## near-interface Si dangling bond with three Si back-bonds at Si<sub>2</sub>N<sub>2</sub>O/Si(001), 1.0 Å into the Si from interface 2, total charge 0, reaction: Si-H + HF → Si-F + H2
r²SCAN results
remark: one path at one site in one model; the bonds that change differ from those named; not checked against measurements
E(initial) w.r.t. isolated passivated site (q = 0) + gas-phase HF: 0.46 eV
TS energy vs. isolated neutral passivated site + HF(g): 2.00 eV
E<sub>FS</sub> relative to isolated neutral passivated site + HF(g): -0.10 eV
reaction energy referenced to isolated reactants, with the products fully separated: -0.86 eV

## non-crystalline InGaZnO<sub>4</sub> formed by cooling at 3 kelvin per picosecond, Zn atom (bonded to 4 O; 2.61 Å from the defect) at interstitial H (charge +1; as a hydroxyl; nearest metals In at 2.6 Å, Zn at 2.6 Å, In at 2.6 Å, Ga at 2.7 Å and Zn at 2.9 Å)
LAK on r2SCAN geometries results
remark: such values missed their lab check; a learned potential made the glass; includes a lasting rearrangement of the glass
⁶⁷Zn quadrupolar coupling constant C_Q: 17.0 MHz

## clean (0001) facet of Ru, reaction Ru(EtCp)2 → C14H17Ru* + H* (by C-H scission; Ru(EtCp)2 = bis(ethylcyclopentadienyl)ruthenium) at a full inhibitor layer of 1,2,4-triazole (bound by triazole → C2H3N3*; 3.8 per nm²), lateral cell area 1.57 nm², under 10 Pa of gas
transition-state theory on r2SCAN+rVV10 results
remark: not checked against measurements; an unconfirmed saddle; assumes that the H is carried off; the inhibitors move aside, over an unknown barrier; with estimated vibrations
log10 of the net rate per site in s⁻¹ at 150 °C, ignoring competing reactions: 0.0
log10 of the net rate per site in s⁻¹ at 250 °C, ignoring competing reactions: -0.3
log10 of the net rate per site in s⁻¹ at 350 °C, ignoring competing reactions: -0.5

## HfO<sub>2</sub> (hafnium oxide) (Pca2<sub>1</sub>), Ti<sub>Hf</sub>, total magnetic moment 1 μB for q = -1 and 2 μB for q = -2
HISS results
remark: this method missed its lab check
E(-/2-) - E<sub>VBM</sub>: 5.76 eV
E<sub>CBM</sub> - E(-/2-): 1.21 eV

## α-cristobalite SiO2(101) with 4.9 single silanols per nm², O atom (in C12H29HfO4; bonded to C and Hf; one of 3 alike) of reacted Hf(OiPr)4 (turned into C12H29HfO4 (with H from the slab, on O)), coverage 0.61 per nm²
r2SCAN ΔSCF on r2SCAN+rVV10 geometries results
remark: not checked against measurements; other products may be lower
core-level O 1s binding-energy shift (relative to O bonded to C and Hf in gaseous Hf(OiPr)4): -0.36 eV
initial-state part of the O 1s shift (relative to O bonded to C and Hf in gaseous Hf(OiPr)4): 0.23 eV
final-state (screening) part of the O 1s shift (relative to O bonded to C and Hf in gaseous Hf(OiPr)4): -0.59 eV

## diamond cubic Si (Fd-3m), interstitial Ti, charge +2, spin 1, about C3v symmetry, nucleus: Si with 4 Si at 2.34 to 2.47 Å and 1 Ti at 2.48 Å, 2.48 Å from the atom with the most spin, mean of 3 alike
DD-PBE0 on HSE06 geometries results
∫(ρ↑ − ρ↓) dV over the atom's Voronoi cell: 0.030 electrons

## the reaction CHCHCHCHCH* + O* → CHCHCHCHC* + OH* on Ir(111)
harmonic transition-state theory on r2SCAN+rVV10//rev-vdW-DF2 results
remark: the same calculation in rev-vdW-DF2 missed its lab check on barriers
log10 of the forward rate constant in s⁻¹ at 200 °C, per site at unit coverages: -0.4
log10 of the forward rate constant in s⁻¹ at 300 °C, per site at unit coverages: 2.0
log10 of the forward rate constant in s⁻¹ at 400 °C, per site at unit coverages: 3.7
log10(k<sub>rev</sub>/s⁻¹) at 300 °C, per site at unit coverages: 0.9

## N at the Σ5 CSL twist boundary on the (001) plane of fcc Cu, at interstitial sites, 1.56 atoms nm⁻² of solute
r²SCAN results
minimum N-Cu distance: 1.98 angstrom
net atomic charge of the N solute from Bader analysis: -1.21 e
segregation-induced normal expansion of the grain boundary, relative to the undecorated boundary: 0.08 angstrom

## CH<sub>3</sub>CH<sub>2</sub>CH<sub>3</sub> adsorbed on the ScSi (010) face terminated by scandium and silicon (c axis shortest, b axis longest)
detailed balance with unit sticking on r2SCAN+rVV10//rev-vdW-DF2 results
remark: the same calculation in rev-vdW-DF2 missed its lab check on binding energies; the program warned about an electronic state
lg(k<sub>des</sub>/s⁻¹) at T = 200 °C: 10.7
lg(k<sub>des</sub>/s⁻¹) at T = 300 °C: 11.6
lg(k<sub>des</sub>/s⁻¹) at T = 400 °C: 12.2

## Si<sub>0.5</sub>Ge<sub>0.5</sub>(100)-(2×1) with Cl-capped dimers (one Cl per dimer atom) and adsorbed F<sub>2</sub>, undissociated, 0.82 molecules/nm²
r2SCAN+rVV10 in VASP results
remark: not checked against measurements; one random arrangement of the alloy; at best metastable, as a reacted form is lower in r2SCAN+rVV10
energy of adsorption, negative when adsorption is favorable: -0.16 eV

## polar orthorhombic (Pca21) Hf<sub>0.5</sub>Zr<sub>0.5</sub>O<sub>2</sub>, +2% biaxial strain relative to the polar phase's (111) plane, lowest-energy orientation for this phase, one Hf<sub>16</sub>Zr<sub>16</sub>O<sub>64</sub> SQS cell
LDA results
remark: not checked against measurements
shortest lattice parameter of the pseudocubic cell: 5.038 angstrom
intermediate pseudocubic lattice parameter: 5.046 angstrom
longest pseudocubic lattice parameter: 5.243 angstrom

## dissociation of adsorbed (CH<sub>3</sub>)<sub>3</sub>CNH<sub>2</sub> into adsorbed CH<sub>3</sub>C(CH<sub>2</sub>)(CH<sub>3</sub>)NH<sub>2</sub> and H on Mo(110)
RPBE//rev-vdW-DF2 results
forward activation barrier from the adsorbed reactant: 0.87 eV
E<sub>a</sub>,app (from the gas-phase reactant): 0.50 eV

## Ta(NMe2)5 adsorbed on β-Si3N4(0001) with 6.0 F and 6.0 NH per nm², undissociated, 0.67 molecules/nm²
r2SCAN+rVV10 results
remark: not checked against measurements
energy of adsorption, negative when adsorption is favorable: -0.74 eV